Calculated properties

Co + Rb system (two neutral atoms in free space), spin treatment: unrestricted, state: lowest found by scalar-relativistic r2SCAN → ⟨S**2⟩ at r = 1.2 Å 0.00, ⟨S**2⟩ at r = 1.3 Å 0.00, ⟨S**2⟩ at r = 1.4 Å 0.00, ⟨S**2⟩ at r = 1.5 Å 0.00, ⟨S**2⟩ at r = 1.6 Å 0.00, ⟨S**2⟩ at r = 1.8 Å 2.04
Ti + Tl system (two neutral atoms in free space), spin treatment: unrestricted, state: lowest found by scalar-relativistic r2SCAN → ⟨S**2⟩ at r = 0.7 Å 3.77, ⟨S**2⟩ at r = 0.8 Å 3.77, ⟨S**2⟩ at r = 0.9 Å 3.76, ⟨S**2⟩ at r = 1 Å 3.77, ⟨S**2⟩ at r = 1.1 Å 3.77, ⟨S**2⟩ at r = 1.2 Å 8.76
an isolated pair of neutral Cr and Ni atoms, lowest electronic state found, spin-unrestricted by scalar-relativistic r2SCAN → ⟨S**2⟩ at r = 1.2 Å 6.12, ⟨S**2⟩ at r = 1.3 Å 6.05, ⟨S**2⟩ at r = 1.4 Å 6.03, ⟨S**2⟩ at r = 1.5 Å 6.08, ⟨S**2⟩ at r = 1.6 Å 6.13, ⟨S**2⟩ at r = 1.8 Å 6.31
K + V system (two neutral atoms in free space), spin treatment: unrestricted, state: lowest found by scalar-relativistic r2SCAN → ⟨S**2⟩ at r = 1.1 Å 6.01, ⟨S**2⟩ at r = 1.2 Å 6.01, ⟨S**2⟩ at r = 1.3 Å 6.01, ⟨S**2⟩ at r = 1.4 Å 6.02, ⟨S**2⟩ at r = 1.5 Å 6.04, ⟨S**2⟩ at r = 1.6 Å 6.06
Y + Ru system (two neutral atoms in free space), spin treatment: unrestricted, state: lowest found by scalar-relativistic r2SCAN → ⟨S**2⟩ at r = 0.3 Å 0.76, ⟨S**2⟩ at r = 0.35 Å 0.75, ⟨S**2⟩ at r = 0.4 Å 1.76, ⟨S**2⟩ at r = 0.45 Å 3.75, ⟨S**2⟩ at r = 0.5 Å 0.75, ⟨S**2⟩ at r = 0.6 Å 0.76
In + Os system (two neutral atoms in free space), spin treatment: unrestricted, state: lowest found by scalar-relativistic r2SCAN → ⟨S**2⟩ at r = 0.9 Å 0.75, ⟨S**2⟩ at r = 1 Å 0.76, ⟨S**2⟩ at r = 1.1 Å 0.82, ⟨S**2⟩ at r = 1.2 Å 0.83, ⟨S**2⟩ at r = 1.3 Å 0.79, ⟨S**2⟩ at r = 1.4 Å 0.77
Li + Ir system (two neutral atoms in free space), spin treatment: unrestricted, state: lowest found by scalar-relativistic r2SCAN → ⟨S**2⟩ at r = 1.5 Å 2.02, ⟨S**2⟩ at r = 1.6 Å 2.02, ⟨S**2⟩ at r = 1.8 Å 2.01, ⟨S**2⟩ at r = 2 Å 2.01
Cr + As system (two neutral atoms in free space), spin treatment: unrestricted, state: lowest found by scalar-relativistic r2SCAN → ⟨S**2⟩ at r = 0.25 Å 0.75, ⟨S**2⟩ at r = 0.3 Å 0.75, ⟨S**2⟩ at r = 0.35 Å 0.75, ⟨S**2⟩ at r = 0.4 Å 0.76, ⟨S**2⟩ at r = 0.45 Å 0.76, ⟨S**2⟩ at r = 0.5 Å 0.76
Pd + Te system (two neutral atoms in free space), spin treatment: unrestricted, state: lowest found by scalar-relativistic r2SCAN → ⟨S**2⟩ at r = 1.4 Å 2.01, ⟨S**2⟩ at r = 1.5 Å 2.01, ⟨S**2⟩ at r = 1.6 Å 2.01, ⟨S**2⟩ at r = 1.8 Å 2.01, ⟨S**2⟩ at r = 2 Å 2.01, ⟨S**2⟩ at r = 2.2 Å 2.01
Ti + La system (two neutral atoms in free space), spin treatment: unrestricted, state: lowest found by scalar-relativistic r2SCAN → ⟨S**2⟩ at r = 0.7 Å 0.75, ⟨S**2⟩ at r = 0.8 Å 0.75, ⟨S**2⟩ at r = 0.9 Å 0.75, ⟨S**2⟩ at r = 1 Å 0.76, ⟨S**2⟩ at r = 1.1 Å 0.75, ⟨S**2⟩ at r = 1.2 Å 3.76
Mg + La system (two neutral atoms in free space), spin treatment: unrestricted, state: lowest found by scalar-relativistic r2SCAN → ⟨S**2⟩ at r = 0.6 Å 3.76, ⟨S**2⟩ at r = 0.7 Å 8.76, ⟨S**2⟩ at r = 0.8 Å 8.76, ⟨S**2⟩ at r = 0.9 Å 8.76, ⟨S**2⟩ at r = 1 Å 8.76, ⟨S**2⟩ at r = 1.1 Å 8.75
an isolated pair of neutral Xe and Re atoms, lowest electronic state found, spin-unrestricted by scalar-relativistic r2SCAN → ⟨S**2⟩ at r = 1.5 Å 3.77, ⟨S**2⟩ at r = 1.6 Å 3.77, ⟨S**2⟩ at r = 1.8 Å 3.78, ⟨S**2⟩ at r = 2 Å 3.77, ⟨S**2⟩ at r = 2.2 Å 8.78, ⟨S**2⟩ at r = 2.4 Å 8.78
Zn + Rh system (two neutral atoms in free space), spin treatment: unrestricted, state: lowest found by scalar-relativistic r2SCAN → ⟨S**2⟩ at r = 1.3 Å 0.76, ⟨S**2⟩ at r = 1.4 Å 0.76, ⟨S**2⟩ at r = 1.5 Å 0.75, ⟨S**2⟩ at r = 1.6 Å 0.75, ⟨S**2⟩ at r = 1.8 Å 0.79, ⟨S**2⟩ at r = 2 Å 0.86
V + Br system (two neutral atoms in free space), spin treatment: unrestricted, state: lowest found by scalar-relativistic r2SCAN → ⟨S**2⟩ at r = 0.6 Å 0.00, ⟨S**2⟩ at r = 0.7 Å 2.00, ⟨S**2⟩ at r = 0.8 Å 2.01, ⟨S**2⟩ at r = 0.9 Å 2.01, ⟨S**2⟩ at r = 1 Å 6.01, ⟨S**2⟩ at r = 1.1 Å 12.01
Mg + Tc system (two neutral atoms in free space), spin treatment: unrestricted, state: lowest found by scalar-relativistic r2SCAN → ⟨S**2⟩ at r = 1.1 Å 0.78, ⟨S**2⟩ at r = 1.2 Å 0.79, ⟨S**2⟩ at r = 1.3 Å 0.81, ⟨S**2⟩ at r = 1.4 Å 3.77, ⟨S**2⟩ at r = 1.5 Å 3.82, ⟨S**2⟩ at r = 1.6 Å 3.86
H + Ru system (two neutral atoms in free space), spin treatment: unrestricted, state: lowest found by scalar-relativistic r2SCAN → ⟨S**2⟩ at r = 1.2 Å 3.76, ⟨S**2⟩ at r = 1.3 Å 3.76
an isolated pair of neutral F and Rb atoms, lowest electronic state found, spin-unrestricted by scalar-relativistic r2SCAN → ⟨S**2⟩ at r = 0.15 Å 2.00, ⟨S**2⟩ at r = 0.2 Å 2.00, ⟨S**2⟩ at r = 0.25 Å 2.00, ⟨S**2⟩ at r = 0.3 Å 2.00, ⟨S**2⟩ at r = 0.35 Å 0.00, ⟨S**2⟩ at r = 0.4 Å 0.00
Be + Ta system (two neutral atoms in free space), spin treatment: unrestricted, state: lowest found by scalar-relativistic r2SCAN → ⟨S**2⟩ at r = 1 Å 0.78, ⟨S**2⟩ at r = 1.1 Å 0.80, ⟨S**2⟩ at r = 1.2 Å 0.82, ⟨S**2⟩ at r = 1.3 Å 0.84, ⟨S**2⟩ at r = 1.4 Å 0.76, ⟨S**2⟩ at r = 1.5 Å 0.77
free pair of neutral tantalum atoms, spin treatment: unrestricted, state: lowest found by scalar-relativistic r2SCAN → ⟨S**2⟩ at r = 0.9 Å 0.00, ⟨S**2⟩ at r = 1 Å 0.00, ⟨S**2⟩ at r = 1.1 Å 0.00, ⟨S**2⟩ at r = 1.2 Å 0.00, ⟨S**2⟩ at r = 1.3 Å 0.00, ⟨S**2⟩ at r = 1.4 Å 0.00
an isolated pair of neutral Xe and Hf atoms, lowest electronic state found, spin-unrestricted by scalar-relativistic r2SCAN → ⟨S**2⟩ at r = 1.5 Å 1.01, ⟨S**2⟩ at r = 1.6 Å 1.01, ⟨S**2⟩ at r = 1.8 Å 2.32, ⟨S**2⟩ at r = 2 Å 2.27, ⟨S**2⟩ at r = 2.2 Å 2.26, ⟨S**2⟩ at r = 2.4 Å 2.25
an isolated pair of neutral S and Te atoms, lowest electronic state found, spin-unrestricted by scalar-relativistic r2SCAN → ⟨S**2⟩ at r = 1.3 Å 2.01, ⟨S**2⟩ at r = 1.4 Å 2.01, ⟨S**2⟩ at r = 1.5 Å 2.01, ⟨S**2⟩ at r = 1.6 Å 2.01, ⟨S**2⟩ at r = 1.8 Å 2.01, ⟨S**2⟩ at r = 2 Å 2.01
Co + Pb system (two neutral atoms in free space), spin treatment: unrestricted, state: lowest found by scalar-relativistic r2SCAN → ⟨S**2⟩ at r = 0.35 Å 3.76, ⟨S**2⟩ at r = 0.4 Å 3.76, ⟨S**2⟩ at r = 0.45 Å 0.76, ⟨S**2⟩ at r = 0.5 Å 0.76, ⟨S**2⟩ at r = 0.6 Å 0.76, ⟨S**2⟩ at r = 0.7 Å 0.76
an isolated pair of neutral P and Se atoms, lowest electronic state found, spin-unrestricted by scalar-relativistic r2SCAN → ⟨S**2⟩ at r = 0.2 Å 0.75, ⟨S**2⟩ at r = 0.25 Å 8.75, ⟨S**2⟩ at r = 0.3 Å 0.75, ⟨S**2⟩ at r = 0.35 Å 3.76, ⟨S**2⟩ at r = 0.4 Å 3.76, ⟨S**2⟩ at r = 0.45 Å 3.76
an isolated pair of neutral Ne and Bi atoms, lowest electronic state found, spin-unrestricted by scalar-relativistic r2SCAN → ⟨S**2⟩ at r = 0.25 Å 0.75, ⟨S**2⟩ at r = 0.3 Å 0.75, ⟨S**2⟩ at r = 0.35 Å 0.76, ⟨S**2⟩ at r = 0.4 Å 0.76, ⟨S**2⟩ at r = 0.45 Å 0.76, ⟨S**2⟩ at r = 0.5 Å 0.76
an isolated pair of neutral Li and Os atoms, lowest electronic state found, spin-unrestricted by scalar-relativistic r2SCAN → ⟨S**2⟩ at r = 0.125 Å 0.75, ⟨S**2⟩ at r = 0.15 Å 0.75, ⟨S**2⟩ at r = 0.2 Å 0.75, ⟨S**2⟩ at r = 0.25 Å 0.75, ⟨S**2⟩ at r = 0.3 Å 0.75, ⟨S**2⟩ at r = 0.35 Å 0.75
Zr + Sb system (two neutral atoms in free space), spin treatment: unrestricted, state: lowest found by scalar-relativistic r2SCAN → ⟨S**2⟩ at r = 0.35 Å 3.76, ⟨S**2⟩ at r = 0.4 Å 0.75, ⟨S**2⟩ at r = 0.45 Å 0.77, ⟨S**2⟩ at r = 0.5 Å 8.77, ⟨S**2⟩ at r = 0.6 Å 0.78, ⟨S**2⟩ at r = 0.7 Å 0.75
O + Au system (two neutral atoms in free space), spin treatment: unrestricted, state: lowest found by scalar-relativistic r2SCAN → ⟨S**2⟩ at r = 1.1 Å 0.76, ⟨S**2⟩ at r = 1.2 Å 0.76, ⟨S**2⟩ at r = 1.3 Å 0.76, ⟨S**2⟩ at r = 1.4 Å 0.76, ⟨S**2⟩ at r = 1.5 Å 0.76, ⟨S**2⟩ at r = 1.6 Å 0.76
Nb + Te system (two neutral atoms in free space), spin treatment: unrestricted, state: lowest found by scalar-relativistic r2SCAN → ⟨S**2⟩ at r = 1.4 Å 3.77, ⟨S**2⟩ at r = 1.5 Å 3.78, ⟨S**2⟩ at r = 1.6 Å 3.77, ⟨S**2⟩ at r = 1.8 Å 3.78, ⟨S**2⟩ at r = 2 Å 3.80, ⟨S**2⟩ at r = 2.2 Å 3.84
P + Au system (two neutral atoms in free space), spin treatment: unrestricted, state: lowest found by scalar-relativistic r2SCAN → ⟨S**2⟩ at r = 1.2 Å 2.01, ⟨S**2⟩ at r = 1.3 Å 2.01, ⟨S**2⟩ at r = 1.4 Å 2.01, ⟨S**2⟩ at r = 1.5 Å 2.02, ⟨S**2⟩ at r = 1.6 Å 2.02, ⟨S**2⟩ at r = 1.8 Å 2.02
Cu + Ge system (two neutral atoms in free space), spin treatment: unrestricted, state: lowest found by scalar-relativistic r2SCAN → ⟨S**2⟩ at r = 0.6 Å 0.75, ⟨S**2⟩ at r = 0.7 Å 0.76, ⟨S**2⟩ at r = 0.8 Å 0.76, ⟨S**2⟩ at r = 0.9 Å 0.99, ⟨S**2⟩ at r = 1 Å 3.76, ⟨S**2⟩ at r = 1.1 Å 3.76
La + Bi system (two neutral atoms in free space), spin treatment: unrestricted, state: lowest found by scalar-relativistic r2SCAN → ⟨S**2⟩ at r = 0.4 Å 2.00, ⟨S**2⟩ at r = 0.45 Å 2.00, ⟨S**2⟩ at r = 0.5 Å 2.00, ⟨S**2⟩ at r = 0.6 Å 2.01, ⟨S**2⟩ at r = 0.7 Å 3.02, ⟨S**2⟩ at r = 0.8 Å 2.01
C + Ni system (two neutral atoms in free space), spin treatment: unrestricted, state: lowest found by scalar-relativistic r2SCAN → ⟨S**2⟩ at r = 0.8 Å 2.00, ⟨S**2⟩ at r = 0.9 Å 2.00, ⟨S**2⟩ at r = 1 Å 2.00, ⟨S**2⟩ at r = 1.1 Å 2.01, ⟨S**2⟩ at r = 1.2 Å 0.00, ⟨S**2⟩ at r = 1.3 Å 0.00